TiTaC<sub>2</sub> (P4/mmm)
functional: PBEsol + SOC
free-carrier plasma frequency: 6.2 eV
Fermi-surface rms of the electron group velocity: 0.73 ×10⁶ m/s
total DOS at the Fermi level (both spins): 0.29 per eV per atom
λ<sub>ep</sub>: 0.48
electron–phonon transport coupling constant λ<sub>tr</sub>: 0.60
energy below which phonons contribute 50% of the transport coupling constant λ<sub>tr</sub>: 34 meV

cadmium monoxide (I4/mcm), 300 K
functional: r2SCAN meta-GGA
κ<sub>ph</sub>: 8.1 W/m-K
monoisotopic lattice thermal conductivity: 8.2 W/m-K
lattice contribution to the thermal conductivity with 100 nm grains: 4.4 W/m-K
lattice contribution to the thermal diffusivity: 3.8 mm²/s
constant-volume volumetric heat capacity ρc_v: 2.11 MJ/(m³ K)
C<sub>v</sub>-weighted anharmonic phonon linewidth as % of frequency: 4.3

CaGeF<sub>6</sub> (R-3), conduction electrons
functional: HSE06 + SOC
thermoelectric power (TEP) at 300 K with doping of 1e+18 per cubic centimetre: -438 μV/K
thermoelectric power (TEP) at 300 K with doping of 1e+19 per cubic centimetre: -245 μV/K
thermoelectric power (TEP) at 300 K with doping of 1e+20 per cubic centimetre: -87 μV/K
thermoelectric power (TEP) at 300 K with doping of 1e+21 per cubic centimetre: -20 μV/K

barium carbonate (R3m)
functional: r2SCAN meta-GGA
α<sub>e</sub>: 4.41
conduction-band polaron binding energy: 204 meV
effective mass of the electron polaron: 3.0 m_0
hole Fröhlich coupling constant: 7.64
mean longitudinal optical phonon energy: 44 meV

SrBr<sub>2</sub>·H<sub>2</sub>O (Pnma)
functional: r2SCAN meta-GGA
root-mean-square displacement of Sr along one axis at 0 K: 0.051 Å
root-mean-square displacement of O along one axis at 0 K: 0.073 Å
root-mean-square displacement of H along one axis at 0 K: 0.174 Å
root-mean-square displacement of Br along one axis at 0 K: 0.052 Å

Ca<sub>3</sub>RuO<sub>6</sub> (P2<sub>1</sub>/c), 600 K
functional: r2SCAN meta-GGA
single-grain lattice thermal conductivity κ<sub>l</sub> (a axis, 100 nm grain): 1.7 W/m-K
lattice thermal conductivity along the b axis within a single 100 nm grain: 1.6 W/m-K
lattice contribution to the thermal conductivity along c within one grain of size 100 nm: 1.8 W/m-K

La3BiS6 (Cmc21)
functional: r²SCAN+rVV10
remark: has imaginary modes
most imaginary phonon frequency: -25 cm-1
maximum phonon frequency: 328 cm-1
highest Γ-point LO phonon wavenumber: 327 cm-1

gamma0-lithium magnesium orthosilicate, holes
functional: HSE06 + SOC
remark: The holes are so heavy that they may hop rather than move in bands, which the calculation assumes
thermoelectric power (TEP) at 600 K with doping of 1e+18 per cubic centimetre: 811 μV/K
thermoelectric power (TEP) at 600 K with doping of 1e+19 per cubic centimetre: 613 μV/K
thermoelectric power (TEP) at 600 K with doping of 1e+20 per cubic centimetre: 415 μV/K
thermoelectric power (TEP) at 600 K with doping of 1e+21 per cubic centimetre: 216 μV/K

LaCrSeO6 (P-31c), at 300 K
functional: r²SCAN+U
cubic anharmonic force as a percentage of the harmonic force at classical thermal displacements: 12
100 × τ<sub>4ph</sub>⁻¹/τ<sub>total</sub>⁻¹ for heat-carrying modes: 5
percentage of κ<sub>lat</sub> carried by phonon coherences: 6

SnTa<sub>3</sub>S<sub>6</sub> (P6<sub>3</sub>/mcm)
functional: PBEsol + SOC
plasma frequency along the a axis: 2.8 eV
plasma energy along the c axis: 0.62 eV

Na2Mo2O7 (Cmce), at 300 K
functional: r2SCAN meta-GGA
median v<sub>g</sub> of heat-carrying phonons along the κ<sub>max</sub> direction: 2.5 km/s
median relaxation time of heat-carrying phonons along the highest-κ direction: 2.3 ps

IrSiS (P2<sub>1</sub>/c)
functional: HSE06 + SOC
Seebeck coefficient at zero doping and T = 900 K: 340 μV/K